Calculated properties

Q: What does PBEsol give for MnFe4B2Si (space group #140)?
A: The cell volume per atom is 10 Å³/atom.

Task: estimate the PBEsol result for BiPTa2O4Se4 (space group #8).
Answer: cell volume per atom 20 Å³/atom